First-principles data

PBEsol run on ordered Mg0.5Cd0.5SnO3 in No. 146 finished: bulk modulus = 167 GPa
PET-OMat-S (machine-learned potential) run on AuScO2 in No. 166 finished: bulk modulus = 127 GPa